{"compound": "methylated amorphous SiO2 (a model of SiOCH), with 2.8 Si-CH3 and 1.4 OH per nm²", "system": "tricarbonyl(1,3-cyclohexadiene)ruthenium adsorbed on a full inhibitor layer of butylphosphonic acid (bound by BuPO3H2 + OH* → PC4H10O3* + H2O; 0.7 per nm²), 1.45 nm² cell", "method": "HSE06-D3(BJ)//r2SCAN+rVV10", "remark": "not checked against measurements; one patch of a glass that a learned potential made; the slab may have a lower form", "molecular adsorption energy (negative if bound) [eV]": -0.75}